Calculated properties

[AM05] LiTiRhSi in F-43m: lowest optical phonon at the zone centre (negative if imaginary) = 250.3 cm⁻¹
[HSEsol] RaAlInTe₄ in I222, under uniaxial strain of +2.4% in the [100] direction, other dimensions fixed: calculated smallest direct gap = 2.179 eV
[SevenNet-l3i5 (machine-learned potential)] LiIrSe₂ in P-3m1: elastic constant C44 = 9.69 GPa, Poisson's ratio (Hill average) = 0.339, longitudinal speed of sound in a polycrystal = 3.080 km/s, transverse speed of sound in a polycrystal = 1.520 km/s, elastic Debye temperature = 190.0 K
[TM] MgAl₂Se₄ in I-42m, (001) plane strained biaxially by +1.5%: calculated band gap = 2.38 eV
[hybrid DFT (HSE06)] ScRh₂Pt in P4/mmm: energy of formation = -0.95 eV/atom
[DFT (LDA)] V₂Pd in C2/m: density of states within about 0.4 eV of the Fermi level = 1.062 states/eV per atom
[DFT (r2SCAN)] Ca2AsF in Pmmn: density = 3.244 g/cm³, mean distance to the nearest neighbour = 2.655 Å, lattice constant a = 3.975 Å, lattice constant b = 4.331 Å, lattice constant c = 10.35 Å, mean distance from As to its 7 nearest neighbours = 3.001 Å
[BEEF-vdW] Ca3Zn in P-6m2: density of states within about 0.2 eV of the Fermi level = 1.206 states/eV per atom, shear modulus (Hill average) = 6.47 GPa, Young's modulus (Hill average) = 17.41 GPa, elastic constant C11 = 24.33 GPa, elastic constant C12 = 17.01 GPa, elastic constant C13 = 12.00 GPa
[DFT (r2SCAN)] Cs₃LaSc₂S₆ in Cm: highest zone-centre vibration of the computed cell = 289.0 cm⁻¹, energy of mixing from CsScS2 and CsLaS2 in the R3m structure = 20.66 meV/atom
[hybrid DFT (HSE06)] Zr3Sc3Ru2Au4 in I4/mmm: lowest optical phonon at the zone centre (negative if imaginary) = 36.26 cm⁻¹
[hybrid DFT (HSE06)] ZnLa₂ in Cmcm: lowest optical phonon at the zone centre (negative if imaginary) = 32.54 cm⁻¹
[GW (G0W0 from PBE)] CsAuHgTe₂ in Cmme: calculated band gap = 1.50 eV